crystal  case  theory  remark  ⁶⁷Zn quadrupole coupling constant (C_Q) [MHz]
amorphous InGaZnO4 of low density (5.53 g/cm³)  Zn atom (bonded to 4 O at 1.91 to 2.03 Å), defect-free, quenched sample 7  r²SCAN with semicore states  such values missed their lab check; a learned potential made the glass; the sign means little, as η is near 1  -22.6